| formula | system | theory | remark | ⁶⁹Ga quadrupole coupling constant [MHz] | η_EFG |
|---|---|---|---|---|---|
| hexagonal GaN | nearest-neighbor F_{N}–In_{Ga} pair, charge +1, spin 1/2, about Cs symmetry, nucleus: Ga with 4 N at 1.93 to 1.95 Å, 3.26 Å from the atom with the most spin, mean of 2 alike | HSE | this charge is never the stable one; the sign means little, as η is near 1 | 3.76 | 0.98 |